PBEsol predicts that MoO<sub>6</sub>TiV<sub>2</sub> (space group R3, No. 146) has a largest atomic spin magnetic moment of 1.496 μ_B.

LDA predicts that the Sc<sub>Ir</sub> defect in Ba<sub>2</sub>IrO<sub>4</sub> (space group I4/mmm, No. 139) (1 out of 5) has an average DOS within approximately ±0.4 eV of the Fermi level of 0.404 states/eV per atom.

r²SCAN gives Zn substituting for Li in Li2CrO2F (space group P-3m1) (1 in 8) (remark: not the ground state) a total spin magnetic moment of the cell of 11 μ_B and a largest atomic spin magnetic moment of 2.400 μ_B.

r²SCAN+SOC predicts that Br<sub>3</sub>ClPdTl<sub>2</sub>(010) surface (space group Amm2, No. 38) (film 20.2 angstroms in thickness) (remark: doubtful: it includes the strain energy of another functional's geometry) has a surface energy σ of 0.17 J/m².

MS0 predicts that C<sub>7</sub>Nb<sub>2</sub>Ta<sub>4</sub>V (space group R3m, No. 160) has an average DOS within approximately ±0.4 eV of the Fermi level of 0.358 states/eV per atom.

HISS predicts that Cr<sub>2</sub>Mn(0001) surface (space group P-3m1, No. 164) (film 12.2 angstroms in thickness) (remark: doubtful) has an electron work function of 4.24 eV.

HSE06 gives the V<sub>Ga</sub><sup>×</sup> defect (site 1 of 2) in Ga<sub>2</sub>InP<sub>3</sub> (space group C2, No. 5) (cell size N<sub>atoms</sub> = 36) (remark: doubtful: the run may have ended in a false, metastable or unconverged electronic or spin state) a calculated largest gap near E<sub>F</sub> of 1.895 eV and a calculated HOMO-LUMO gap of 0.000 eV.

r²SCAN gives Pd<sub>5</sub>Pt<sub>4</sub>Zn(110) surface (space group Pmmm, No. 47) (film 9.0 angstroms in thickness) an electron work function of 5.33 eV.

r²SCAN gives the (001) surface of K2MgH3F (space group Immm) (13.3 Å film) an E<sub>vac</sub> − E<sub>VBM</sub> of 3.88 eV.

r²SCAN gives a (11-20) film of YHfP2 (about 8 Å thick (on the ordered crystal's own axes)) an electron work function of 3.71 eV.

PBEsol predicts that BiC<sub>2</sub>Y<sub>4</sub>Zn(11-20) surface (space group P-6m2, No. 187) (film 5.4 angstroms in thickness) has an electron work function of 3.22 eV.

HSE06 predicts that the Ga<sub>Sc</sub><sup>×</sup> defect in Ga<sub>9</sub>Hf<sub>2</sub>Sc (space group P4/mmm, No. 123) (48-site supercell, all Δμ = 0 relative to the elemental phases) (remark: doubtful: it includes the strain energy of another functional's geometry) has a defect formation energy of 3.29 eV.

r²SCAN gives the Pt<sub>Pd</sub> defect (next to 2 Cu, 3 In and 7 Pd) in CuInPd<sub>4</sub> (space group C2/m, No. 12) (1 out of 24) a substitution energy E<sub>sub</sub> of 0.08 eV.

DSH predicts that β-In<sub>2</sub>S<sub>3</sub> has a calculated largest gap near E<sub>F</sub> of 2.145 eV and a calculated HOMO-LUMO gap of 2.145 eV. Experimentally, In2S3 (I41/amd) has a band gap of 2.0 eV (β).

rVV10 gives the (001) surface of MgGaAs (space group C2) (22.5 Å film) an average DOS within approximately ±0.2 eV of the Fermi level of 0.028 states/eV per atom.

PBEsol gives La<sub>3</sub>N<sub>6</sub>Ti<sub>2</sub> (space group I4/mmm, No. 139) an average volume per atom of 14.2 Å^3/atom.

r²SCAN gives Ta substituting for Nb in NbMo5 (space group C2/m) (1 in 6) a substitution energy E<sub>sub</sub> of -0.15 eV.

PET-OMat-S (machine-learned potential) predicts that HfMn<sub>2</sub>P<sub>2</sub>(100) surface (space group I4/mmm, No. 139) (film 3.8 angstroms in thickness) has a surface energy σ of 1.67 J/m².

r²SCAN+SOC predicts that VW(100) surface (space group P4/nmm, No. 129) (film 9.2 angstroms in thickness) has an average DOS within approximately ±0.2 eV of the Fermi level of 1.026 states/eV per atom.

r²SCAN predicts that CHf<sub>2</sub>N (space group Pmm2, No. 25) has an average DOS within approximately ±0.4 eV of the Fermi level of 0.195 states/eV per atom.

PBEsol gives P substituting for Te in Zr6RuTe2 (space group P31m) (1 in 6) an average DOS within approximately ±0.4 eV of the Fermi level of 0.800 states/eV per atom.

PET-OMat-S (machine-learned potential) predicts that Al<sub>4</sub>CoCu<sub>5</sub> (space group C2/m, No. 12) has a Voigt–Reuss–Hill shear modulus of 53.51 GPa, a polycrystalline Young's modulus (Hill) of 139.7 GPa, a ν<sub>H</sub> of 0.305, a polycrystalline longitudinal sound velocity of 5.667 km/s, a transverse acoustic velocity v<sub>T</sub> in polycrystalline form of 3.001 km/s and a Debye temperature derived from elastic moduli of 418.9 K.

PBEsol predicts that ordered Hf<sub>0.75</sub>Ti<sub>0.25</sub>O<sub>2</sub> (space group Immm, No. 71) has a B<sub>0</sub> of 221 GPa.

MS-PBEl gives MoSi3C4 (space group Cm) (remark: doubtful: it includes the strain energy of another functional's geometry) a formation energy of 0.17 eV per atom.